Calculations on SrMnN₂ (strontium manganese nitride) (P2₁/c) with r²SCAN yield a nearest-neighbour Mn–N distance of 1.78 Å and a nearest-neighbour Sr–N distance of 2.57 Å.
With r²SCAN, we obtain for Sr₂Mg₆Al intermetallic (C2/m) a nearest-neighbour Mg–Al distance of 2.81 Å, a Mg–Mg nearest-neighbor distance of 2.96 Å and a nearest-neighbour Sr–Mg distance of 3.52 Å.